Simulation summary

Task: estimate the HSE06 (partly with r2SCAN force constants) + T-matrix and Boltzmann transport result for a substitutional Sb impurity at the Si site in zincblende GeSi (modeled as ordered, q = +1 defects at 1E20/cm³, 300 K, single-mode relaxation-time approximation, no phonon scattering by electrons or holes) (remark: the same calculation in r2SCAN missed its lab check on dopants that give free carriers; the real, disordered material conducts heat much less well).
Answer: phonon frequency (below which 50% of the heat is carried) 1.6 THz and phonon mean free path (below which 50% of the heat is carried) 590 nm

Q: What does PBEsol (partly with r2SCAN force constants) + T-matrix and Boltzmann transport give for K on Mg's site in MgO (Fm-3m) (charge -1, no free-carrier scattering, 1e20 defects/cm³, 300 K, relaxation-time approximation) (remark: the same calculation in r2SCAN missed its lab check on dopants that give free carriers; the defect's scattering is probably a little low)?
A: The phonon frequency (below which 50% of the heat is carried) is 5.7 THz and the phonon mean free path (below which 50% of the heat is carried) is 34 nm.

Task: estimate the HSE06 (partly with r2SCAN force constants) + T-matrix and Boltzmann transport result for a substitutional Pt impurity at the In site in InP (indium phosphide) (q = -1, defect density 1×10²⁰ cm⁻³, RTA at 300 K, without phonon-carrier scattering) (remark: the same calculation in r2SCAN missed its lab check on dopants that give free carriers; the defect's scattering is probably a little low; rough, as its electronic state depends on the k-points; the force constants are rough).
Answer: phonon frequency (below which 50% of the heat is carried) 0.90 THz and phonon mean free path (below which 50% of the heat is carried) 550 nm

Task: estimate the PBEsol (partly with r2SCAN force constants) + T-matrix and Boltzmann transport result for a substitutional Li impurity at the Al site in AlN (aluminum nitride) (neutral defect with 2 unpaired electrons, concentration 1 × 10²⁰ cm⁻³, T = 300 K, RTA) (remark: the same calculation in r2SCAN missed its lab check; leaves out scattering by the defect's spin or reorientation; the change in the bonds probably reaches beyond the atoms calculated; rough, as its electronic state depends on the k-points; sensitive to a small gap between the defect's levels).
Answer: phonon frequency (below which 50% of the heat is carried) 3.2 THz and phonon mean free path (below which 50% of the heat is carried) 340 nm

Task: estimate the r2SCAN + T-matrix and Boltzmann transport result for a substitutional Mn impurity at the C site in 3C-silicon carbide (F-43m) (charge state +2, 3 unpaired electrons, off-site Mn resembling a vacancy-interstitial pair, free-carrier scattering neglected, defect concentration 1 × 10²⁰ cm⁻³, 300 K, RTA) (remark: this method missed its lab check on dopants that give free carriers; the defect's scattering is probably a little low; leaves out scattering by the defect's spin or reorientation; may not be converged in the phonon mesh).
Answer: phonon frequency (below which 50% of the heat is carried) 1.9 THz and phonon mean free path (below which 50% of the heat is carried) 4000 nm

Q: What does r2SCAN + T-matrix and Boltzmann transport give for As in an interstitial position in α-alumina (R-3c) (q = +3, defect density 1×10²⁰ cm⁻³, RTA at 300 K, without phonon-carrier scattering) (remark: this method missed its lab check on dopants that give free carriers; the defect's scattering is probably a little low)?
A: The phonon frequency (below which 50% of the heat is carried) is 3.5 THz and the phonon mean free path (below which 50% of the heat is carried) is 72 nm.

Task: estimate the PBEsol (partly with r2SCAN force constants) + T-matrix and Boltzmann transport result for H on O's site in ZnInGaO4 (R3m) (ordered model, (1 Ga + 3 Zn)-coordinated O site, charge +1, no free-carrier scattering, 1e20 defects/cm³, 300 K, relaxation-time approximation) (remark: the same calculation in r2SCAN missed its lab check on dopants that give free carriers; the defect's scattering is probably a little low; the real, disordered material conducts heat much less well).
Answer: phonon frequency (below which 50% of the heat is carried) 1.3 THz and phonon mean free path (below which 50% of the heat is carried) 240 nm

Q: What does HSE06 (partly with r2SCAN force constants) + T-matrix and Boltzmann transport give for Se on As's site in zinc-blende AlAs (F-43m) (charge +1, no free-carrier scattering, 1e20 defects/cm³, 300 K, relaxation-time approximation) (remark: the same calculation in r2SCAN missed its lab check on dopants that give free carriers; the defect's scattering is probably a little low; the change in the bonds probably reaches beyond the atoms calculated)?
A: The phonon frequency (below which 50% of the heat is carried) is 2.4 THz and the phonon mean free path (below which 50% of the heat is carried) is 320 nm.

Q: What does PBEsol (partly with r2SCAN force constants) + T-matrix and Boltzmann transport give for a substitutional S impurity at the N site in GaN (gallium nitride) (q = +1, defect density 1×10²⁰ cm⁻³, RTA at 300 K, without phonon-carrier scattering) (remark: the same calculation in r2SCAN missed its lab check on dopants that give free carriers; the defect's scattering is probably a little low)?
A: The phonon frequency (below which 50% of the heat is carried) is 2.3 THz and the phonon mean free path (below which 50% of the heat is carried) is 710 nm.

Task: estimate the r2SCAN + T-matrix and Boltzmann transport result for O in an interstitial position in beta-silicon nitride (P63/m) (charge state 0, defect concentration 1×10²⁰ cm⁻³, T = 300 K, within the RTA) (remark: this method missed its lab check; this method makes the pure crystal's conductivity far too high).
Answer: phonon frequency (below which 50% of the heat is carried) 3.8 THz and phonon mean free path (below which 50% of the heat is carried) 390 nm

Task: estimate the HSE06 (partly with r2SCAN force constants) + T-matrix and Boltzmann transport result for a substitutional N impurity at the As site in GaAs (gallium arsenide) (charge state 0, defect concentration 1×10²⁰ cm⁻³, T = 300 K, within the RTA) (remark: the same calculation in r2SCAN missed its lab check).
Answer: phonon frequency (below which 50% of the heat is carried) 1.5 THz and phonon mean free path (below which 50% of the heat is carried) 310 nm

Q: What does r2SCAN + T-matrix and Boltzmann transport give for a substitutional Ge impurity at the B site in zincblende boron phosphide (q = +1, defect density 1×10²⁰ cm⁻³, RTA at 300 K, without phonon-carrier scattering) (remark: this method missed its lab check on dopants that give free carriers)?
A: The phonon frequency (below which 50% of the heat is carried) is 3.5 THz and the phonon mean free path (below which 50% of the heat is carried) is 360 nm.

Task: estimate the HSE06 (partly with r2SCAN force constants) + T-matrix and Boltzmann transport result for Zn in an interstitial position in c-boron nitride (q = +2, defect density 1×10²⁰ cm⁻³, RTA at 300 K, without phonon-carrier scattering) (remark: the same calculation in r2SCAN missed its lab check on dopants that give free carriers; the defect's scattering is probably a little low; from a small supercell, whose images affect the defect strongly).
Answer: phonon frequency (below which 50% of the heat is carried) 9.4 THz and phonon mean free path (below which 50% of the heat is carried) 110 nm

Q: What does PBEsol (partly with r2SCAN force constants) + T-matrix and Boltzmann transport give for the aluminum monovacancy (V_Al) in cubic aluminum phosphide (q = -3, defect density 1×10²⁰ cm⁻³, RTA at 300 K, without phonon-carrier scattering) (remark: the same calculation in r2SCAN missed its lab check on dopants that give free carriers; the defect's scattering is probably a little low; the change in the bonds probably reaches beyond the atoms calculated; a lower structure may have been missed; this charge state may not be the stable one)?
A: The phonon frequency (below which 50% of the heat is carried) is 1.8 THz and the phonon mean free path (below which 50% of the heat is carried) is 320 nm.

Task: estimate the PBEsol (partly with r2SCAN force constants) + T-matrix and Boltzmann transport result for a substitutional Si impurity at the Be site in bromellite (beryllium oxide) (q = +2, defect density 1×10²⁰ cm⁻³, RTA at 300 K, without phonon-carrier scattering) (remark: the same calculation in r2SCAN missed its lab check on dopants that give free carriers; the defect's scattering is probably a little low; the force constants are rough).
Answer: phonon frequency (below which 50% of the heat is carried) 7.0 THz and phonon mean free path (below which 50% of the heat is carried) 73 nm

Task: estimate the PBEsol (partly with r2SCAN force constants) + T-matrix and Boltzmann transport result for a substitutional F impurity at the Sb site in GaSb (gallium antimonide) (charge state 0, off-center F resembling a vacancy-interstitial pair, defect density 1e20 cm⁻³, RTA at 300 K) (remark: the same calculation in r2SCAN missed its lab check; from a small supercell, whose images affect the defect strongly; the host's gap nearly or wholly closes in this functional; sensitive to a small gap between the defect's levels).
Answer: phonon frequency (below which 50% of the heat is carried) 0.75 THz and phonon mean free path (below which 50% of the heat is carried) 300 nm

Task: estimate the HSE06 (partly with r2SCAN force constants) + T-matrix and Boltzmann transport result for a substitutional Sn impurity at the In site in InAs (indium arsenide) (q = +1, defect density 1×10²⁰ cm⁻³, RTA at 300 K, without phonon-carrier scattering) (remark: the same calculation in r2SCAN missed its lab check on dopants that give free carriers; the defect's scattering is probably a little low).
Answer: phonon frequency (below which 50% of the heat is carried) 1.1 THz and phonon mean free path (below which 50% of the heat is carried) 450 nm

Task: estimate the HSE06 (partly with r2SCAN force constants) + T-matrix and Boltzmann transport result for a substitutional As impurity at the Sn site in tetragonal rutile tin dioxide (q = +1, defect density 1×10²⁰ cm⁻³, RTA at 300 K, without phonon-carrier scattering) (remark: the same calculation in r2SCAN missed its lab check on dopants that give free carriers; the defect's scattering is probably a little low).
Answer: phonon frequency (below which 50% of the heat is carried) 2.7 THz and phonon mean free path (below which 50% of the heat is carried) 91 nm

Q: What does PBEsol (partly with r2SCAN force constants) + T-matrix and Boltzmann transport give for a S substitutional in cubic diamond (carbon) (1 × 10²⁰ cm⁻³ defects in the +1 charge state, 1 unpaired electron each, at 300 K in the relaxation time approximation, excluding scattering by free carriers) (remark: the same calculation in r2SCAN missed its lab check on dopants that give free carriers; leaves out scattering by the defect's spin or reorientation; from a small supercell, whose images affect the defect strongly; the force constants are rough)?
A: The phonon frequency (below which 50% of the heat is carried) is 5.2 THz and the phonon mean free path (below which 50% of the heat is carried) is 1400 nm.

Q: What does HSE06 (partly with r2SCAN force constants) + T-matrix and Boltzmann transport give for interstitial Zn in cubic BAs (F-43m) (charge +2, no free-carrier scattering, 1e20 defects/cm³, 300 K, relaxation-time approximation) (remark: the same calculation in r2SCAN missed its lab check on dopants that give free carriers)?
A: The phonon frequency (below which 50% of the heat is carried) is 2.1 THz and the phonon mean free path (below which 50% of the heat is carried) is 710 nm.

Q: What does HSE06 (partly with r2SCAN force constants) + T-matrix and Boltzmann transport give for a substitutional Sb impurity at the Ga site in alpha-gallium oxide (R-3c) (charge state 0, defect concentration 1×10²⁰ cm⁻³, T = 300 K, within the RTA) (remark: the same calculation in r2SCAN missed its lab check)?
A: The phonon frequency (below which 50% of the heat is carried) is 2.4 THz and the phonon mean free path (below which 50% of the heat is carried) is 54 nm.

Q: What does r2SCAN + T-matrix and Boltzmann transport give for an Ir substitutional in Si (silicon) (neutral charge state, 1 unpaired electron, defect concentration 1 × 10²⁰ cm⁻³, T = 300 K, RTA) (remark: this method missed its lab check; leaves out scattering by the defect's spin or reorientation; rough, as its electronic state depends on the k-points)?
A: The phonon frequency (below which 50% of the heat is carried) is 3.9 THz and the phonon mean free path (below which 50% of the heat is carried) is 63 nm.